| formula | space group | functional | calculated absorption threshold measured from the band-gap energy [eV] | direct optical absorption onset E_onset at 10 μm⁻¹ [eV] | linear absorption coefficient (direct transitions, 589 nm) [per μm] | ideal solar cell efficiency η (thickness L = 0.5 μm, direct absorption) [%] |
|---|---|---|---|---|---|---|
| Cs3RhF7 | P4/mbm | r²SCAN shifted to the HSE06 gap | 2.70 | 4.97 | 0.00 | 4.1 |
| CuMgF6 | R-3 | r²SCAN shifted to the HSE06 gap | 0.06 | 2.17 | 0.21 | 21.0 |
| rhombohedral K2NpO12Ta3 | R-3m, no. 166 | r²SCAN shifted to the HSE06 gap | 0.90 | 3.86 | 0.00 | 1.3 |
| PbYSbI2 | P3m1 | r²SCAN shifted to the HSE06 gap + spin-orbit coupling | 0.47 | 2.27 | 6.0 | 17.8 |